Calculated properties

amorphous indium gallium oxide (1:5 In:Ga) with one O replaced by F, O site, originally CN = 3 with r(O–Ga) = 1.84, 1.84, 1.92 Å | DFT (r2SCAN) (remark: a learned potential made the glass; not checked against measurements; one site in one model; one of its charges may have a lower form; it settled at another place or with other bonds; includes a lasting rearrangement of the glass) | (-/+) defect level below the bottom of the conduction band: -0.74 eV
HO2⁻-mediated Ge–H bond oxidation of the SiGe model cluster Ge(SiH3)2(OH)–H in aqueous solution, 3 extra explicit H2O, [etchant] = 1 M, multistep oxidation, not the lowest path found | r²SCAN-D4/SMD//B3LYP-D4 (remark: this method missed its lab check; rough, as a constrained structure stands in for a saddle; ωB97M-V's barriers for Ge and SiGe are far above those from measured etch rates) | Gibbs free energy of activation ΔG‡ at 25 °C for the greatest climb from the reactants or any previously reached minimum: 72.1 kJ/mol
α-cristobalite-type SiO2(101) with a surface OCH3 concentration of 4.9 × 10¹⁸ m⁻², surface O atom (bonded to C and Si, and to Al of the adsorbate; 0.9 Å below the adsorbate-free surface's top heavy atom) beside reacted AlMe2Cl (split into CH3AlCl (on O) and C2H6 (with CH3 from the slab, with no bond to the surface)), surface coverage 0.61 nm⁻² | r²SCAN+rVV10 (remark: other products may be lower) | O-C bond distance: 1.47 angstrom | O-Si bond distance: 1.68 angstrom | O(surface)-Al(adsorbate) bond distance: 1.98 angstrom
baddeleyite-type HfO2, complex of Sn replacing Hf and N replacing O, charge 0, spin 1/2, on the O site with 3 Hf at a mean 2.08 Å, about C1 symmetry, nucleus: O with 4 Hf at 2.13 to 2.25 Å, 2.98 Å from the atom with the most spin | PBEsol on HSE06 geometries (remark: this charge is never the stable one) | isotropic hyperfine parameter a for ¹⁷O: -3.74 MHz | ¹⁷O anisotropic HFCC A_aniso (A∥ = A_iso + 2A_aniso): -2.56 MHz | ¹⁷O quadrupole coupling constant: -0.71 MHz | Voronoi spin population of the atom: 0.016 electrons
ordered Mg0.5Zn0.5Se (P-4m2), C replacing Mg, atomically ordered alloy | r²SCAN+rVV10 with HSE06 band edges | most positive thermodynamically stable charge state: 2 e | lowest stable charge state: -2 e
α-Al2O3 (R-3c), complex of Si replacing Al and La replacing Al, charge 0, spin 1/2, about C1 symmetry, nucleus: Al with 6 O at 1.71 to 2.05 Å, 3.91 Å from the atom with the most spin | hybrid DFT (HSE06) (remark: this charge is never the stable one) | quadrupole coupling constant CQ(²⁷Al): -14.3 MHz | EFG asymmetry (Vxx − Vyy)/Vzz: 0.26 | Voronoi spin population of the atom: 0.010 electrons | PAW-sphere s spin population of the atom: 0.005 electrons | p-orbital spin population in the atom's PAW sphere: 0.005 electrons | integrated d spin density inside the atomic PAW sphere: 0.002 electrons
gas-phase reaction CoCp2 + SiF(OSiH3)3 → CoCpF + Si(OSiH3)3(cyclo[CHCHCHCHCH]), second reactant: a molecular model of a fluoride; surface modeled: silica | ωB97M-V//ωB97X-D3(BJ) (remark: not checked against measurements; the saddle lies below the separated products; spin-contaminated) | enthalpy barrier at 298 K with respect to the free reactants on the doublet potential energy surface: 156.4 kJ/mol
wurtzite GaN (P63mc), N on Ga's site, charge -2, spin 1, about C1 symmetry, nucleus: Ga with 4 N at 1.91 to 1.94 Å, 2.72 Å from the atom with the most spin | r²SCAN on HSE06 geometries (remark: the state is in doubt; the ground state is unsure) | nuclear quadrupole coupling constant (NQCC) of gallium-69: 22.4 MHz | Voronoi spin population of the atom: 0.050 electrons
the reaction cod* → cyclo[CCH2CH2CHCHCH2CH2CH]* + H* on Al/Cu-terminated θ-CuAl2(101), cod: 1,5-cyclooctadiene | harmonic transition-state theory on r²SCAN+rVV10//rev-vdW-DF2 (remark: the same calculation in rev-vdW-DF2 missed its lab check on barriers) | 200 °C forward rate constant, log10(k/s⁻¹): 3.7 | 300 °C forward rate constant, log10(k/s⁻¹): 5.1 | 400 °C forward rate constant, log10(k/s⁻¹): 6.1 | 300 °C reverse rate constant per site at unit coverages, log10(k/s⁻¹): 1.5 | log10 of the reactive sticking coefficient at 300 °C: -5.5
gaseous GeH2Cl, name: chlorogermyl radical | binary-encounter-Bethe (BEB) theory on G0W0 levels//ωB97X-D3(BJ) (remark: not checked against measurements) | k_ion (Maxwellian electrons, kBT = 2 eV): 2.7e-16 m³/s | k_ion (Maxwellian electrons, kBT = 3 eV): 2.1e-15 m³/s | k_ion (Maxwellian electrons, kBT = 5 eV): 1.3e-14 m³/s | k_ion (Maxwellian electrons, kBT = 10 eV): 6.4e-14 m³/s
clean (111) surface of Rh, reaction NH2* → NH* + H* (ligand's decomposition on a metal; following NH3 → NH2* + H), A = 0.99 nm² per surface cell | RPBE//r²SCAN+rVV10 (remark: not checked against measurements; its electronic state is in doubt; r2SCAN+rVV10's magnetism here may be an artefact) | ΔrE: -0.09 eV
Y/Hf(0001) (single adatom) | transition-state theory on r²SCAN+rVV10 with PBEsol's prefactor (remark: this method missed its lab check on barriers; the slab's magnetism may be an artefact; only a scale, as the barrier is under 3 kT) | jump rate per path along the easiest diffusion direction at 25 °C: 5.8e+11 s⁻¹ | jump rate per path along the easiest diffusion direction at 100 °C: 7.3e+11 s⁻¹ | jump rate per path along the easiest diffusion direction at 250 °C: 9.4e+11 s⁻¹ | jump rate per path along the easiest diffusion direction at 400 °C: 1.1e+12 s⁻¹